Q: What does ωB97M-V//ωB97X-D3(BJ) give for the gas-phase dissociation MoO2Cl(NEtMe)⁺ → MoO2Cl⁺ + NEtMe (remark: not checked against measurements; the ion is at best metastable)?
A: The dissociation energy D_0 is 4.06 eV.

Task: estimate the DFT-r2SCAN result for oxygen interstitial defect in a-Ga-Zn-O, Ga/Zn = 1/2 (site with a peroxide configuration at q = 0, O–Ga = 1.90 Å and O–Zn = 2.08 Å on one O, O–Zn = 1.92 and 1.98 Å on the other) (remark: a learned potential made the glass; not checked against measurements, and a related check on crystals missed; one site in one model).
Answer: (2-/0) defect level above the top of the valence band 0.48 eV